Crystal	Space group	System	Functional	Four-phonon contribution to the total scattering rate of heat-carrying phonons at 300 K (BTE, r2SCAN) [%]	Thermal-conductivity-weighted median phonon mean free path at 300 K from r2SCAN BTE calculations [nm]
W2Si3As3S4	P-6, hexagonal	temperature: 300	r2SCAN+D4	8.2	250.4
MnGe3O8	Immm, orthorhombic	temperature: 300	r2SCAN	2.6	76.4
CuTaVO6	P21/c	temperature: 300	r2SCAN	7.6	31.8
Mg2Mn2Al4Mo3O16	P63mc, hexagonal	temperature: 300	r2SCAN	3.2	82.3
TlMoF4	P21/c, monoclinic	temperature: 300	r2SCAN	26.1	1.3
TlAgMn3Te4	Ima2, orthorhombic	temperature: 300	r2SCAN+rVV10	31.5	2.9
ZrV(BO3)2	R-3, rhombohedral	temperature: 300	r2SCAN	3.5	42.5
CrVO4-type VPO4	-	temperature: 300	r2SCAN	3.3	47.4
NiPS3	C2/m	temperature: 300	r2SCAN+rVV10	4.7	58.2
Cu7MgGe8O24	P2/m, monoclinic	temperature: 300	r2SCAN	25.2	3.3
MgMnB24C4	Imm2	temperature: 300	r2SCAN	5.5	36.6
SrTeO3	C2/c, monoclinic	temperature: 300	r2SCAN	36.8	7.0